compound & case & theory & remark & result \\
\hline
SiO₂(101) (α-cristobalite, 4.9 single silanols/nm²) & band of the O-H stretch of OH bonded to Si (one mode per cell) at the reacting site before the step Hf-O-H* + HfCl4 → Hf-O-HfCl3* + HCl (earlier: HfCl4 binds at O-H and loses Cl as HCl, then H2O replaces the grafted group's Cl with OH, releasing HCl (three times)), 1.6 nm² per periodic cell & r²SCAN+rVV10 & not checked against measurements & IR intensity per cell from the dynamic dipole normal to the surface 7.2 km/mol \\
β-Si3N4(0001) with 6.0 NH2 and 6.0 NH per nm² & band of the wag of NH2 bonded to Hf and Si (the lower in wavenumber of 2 such; one mode per cell) at the reacting site after the step N-H* + N-Hf(NH2)3* → (N)2Hf(NH2)2* + NH3 (earlier: HfCl4 binds at N-H and loses Cl as HCl, then NH3 replaces the grafted group's Cl with NH2, releasing HCl (three times)), 1.5 nm² cell & DFT (PBEsol) & not checked against measurements; the product may have lower forms; less sure, as it couples to atoms that were held; rough, from few k-points & absolute IR intensity A per cell (E ∥ surface, both directions summed) 78 km/mol \\
clean Ru(0001) & band of the rock of CH2 bonded to C and two Ru (mixed with the twist of CH2 bonded to C and two Ru; wag of CH2 bonded to C and two Ru; the 2nd highest in wavenumber of 3 such; one mode per cell) at the reacting site after the step Et* → CH2=CH2* + H* (earlier: Et is adsorbed alone), 1.0 nm² per periodic cell & r²SCAN+rVV10 & not checked against measurements; the product may have lower forms & IR intensity per cell from the dynamic dipole normal to the surface 0.0 km/mol \\
clean Cu(111) & band of the bend of CH bonded to two C and Ru (mixed with the skeletal bend at CH bonded to two C and Cu; bend of CH bonded to two C and Cu; the 6th highest in wavenumber of 6 such; 6 modes per cell) at the reacting site after the step RuCp2 → Ru(C5H5)* + C5H5*, 0.9 nm² per periodic cell & r²SCAN+rVV10 & not checked against measurements; the product may have lower forms & IR intensity per cell from the dynamic dipole normal to the surface 17 km/mol \\
hydroxylated (1̄11) surface of monoclinic HfO₂ with 2.3 terminal OH/nm² and 2.3 bridging OH/nm² & band of the torsion of OH bonded to Hf (mixed with the Hf-O stretch of OH bonded to Hf; motion of the slab's own bonds; 2 modes per cell) at the reacting site before the step O-H* + MoF6 → O-MoF5* + HF, 1.3 nm² per periodic cell & r²SCAN+rVV10 & not checked against measurements; other bonds also changed, which the equation doesn't show; less sure, as it couples to atoms that were held & IR intensity per cell from the dynamic dipole normal to the surface 56 km/mol \\
clean Ag(111) & band of the antisymmetric C-H stretch of CH3 bonded to Si (6 modes per cell) at the reacting site after the step SiMe3(NMe2) → SiMe3* + NMe2*, 1.2 nm² per periodic cell & r²SCAN+rVV10 & not checked against measurements; the product may have lower forms & IR intensity per cell from the dynamic dipole normal to the surface 21 km/mol \\
Si(001)-(2×1) surface covered with adsorbed hydrogen & band of the wag of BH2 bonded to two Si (mixed with the antisymmetric Si-B stretch of BH2 bonded to two Si; one mode per cell) at the reacting site after the step BH3(g) + H* → BH2* + H2(g) (at a surface Si atom), 2.4 nm² per periodic cell & rev-vdW-DF2 & not checked against measurements; other bonds also changed, which the equation doesn't show; the product may have lower forms & IR intensity per cell from the dynamic dipole normal to the surface 7.5 km/mol \\
hydroxyl-terminated α-Al₂O₃(0001) (15.3 μ-OH/nm²) & band of the Al-O stretch of OH bonded to two Al (one mode per cell) at the reacting site after the step O-HfCl3* + H2O → O-HfCl2(OH)* + HCl (earlier: HfCl4 binds at O-H and loses Cl as HCl), 1.4 nm² per periodic cell & DFT (PBEsol) & not checked against measurements; the product may have lower forms; less sure, as it couples to atoms that were held & IR intensity per cell from the dynamic dipole normal to the surface 0.9 km/mol \\
4H-SiC(0001) with one Si–OH bond at every outermost Si atom & band of the Si-O stretch of OH bonded to Si (the higher in wavenumber of 2 such; one mode per cell) at the reacting site before the step O-H* + Hf(NMe2)4 → O-Hf(NMe2)3* + HNMe2, 1.0 nm² per periodic cell & r²SCAN+rVV10 & not checked against measurements; an idealized termination & IR intensity per cell from the dynamic dipole normal to the surface 230 km/mol \\
bare Mo(110) & band of the rock of CH3 bonded to Mo and Si (the lower in wavenumber of 2 such; 3 modes per cell) at the reacting site before the step F* + SiMe3* → SiMe3F (earlier: SiMe3F dissociates at its bond to F), 1.1 nm² cell & r²SCAN+rVV10 & not checked against measurements & IR intensity per cell from the dynamic dipole normal to the surface 0.5 km/mol \\
O/Ir(111) at θ = 1/4 ML, fcc hollow sites, (2×2) & band of the Ru-C stretch of CH bonded to two C and Ru (one mode per cell) at the reacting site after the step RuCp2 → C10H9Ru* + H* (RuCp2 dissociates at a C-H bond of a ring), 1.0 nm² per periodic cell & r²SCAN+rVV10 & not checked against measurements; the product may have lower forms & IR intensity per cell from the dynamic dipole normal to the surface 13 km/mol \\
bare rutile SnO₂(110) & band of the Mo-O stretch of O bonded to Mo (one mode per cell) at the reacting site after the step MoO2Cl2 → MoO2Cl* + Cl*, 1.3 nm² per periodic cell & r²SCAN+rVV10 & not checked against measurements; the product may have lower forms & IR intensity per cell from the dynamic dipole normal to the surface 81 km/mol \\
H₂S/zb-ZnS(110) (one molecule per top-layer Zn, 1/3 dissociated into SH and H) & band of the bend of SH bonded to Hf and Zn (the 3rd highest in wavenumber of 4 such; one mode per cell) at the reacting site after the step S-H* + HfCl4 → S-HfCl3* + HCl, 1.2 nm² per periodic cell & rev-vdW-DF2 & not checked against measurements; the product may have lower forms & IR intensity per cell from the dynamic dipole normal to the surface 0.2 km/mol \\
InGaZnO₄ (amorphous, surface OH: 6.9 nm⁻²) & band of the bend of OH bonded to Ga (the higher in wavenumber of 2 such; one mode per cell) at the reacting site before the step O-ZrCl3* + H2O → O-ZrCl2(OH)* + HCl (earlier: ZrCl4 binds at O-H and loses Cl as HCl), 1.2 nm² per periodic cell & r²SCAN+rVV10 & not checked against measurements; one small patch, and a learned potential made the glass; other bonds also changed, which the equation doesn't show & IR intensity per cell from the dynamic dipole normal to the surface 5.2 km/mol \\
O/W(110) (2×1), 0.5 ML in threefold hollow sites & band of the umbrella of CH3 bonded to Si (3 modes per cell) at the reacting site after the step SiMe3(NMe2) → SiMe3* + NMe2*, 1.1 nm² per periodic cell & DFT (PBEsol) & not checked against measurements; the product may have lower forms & IR intensity per cell from the dynamic dipole normal to the surface 14 km/mol \\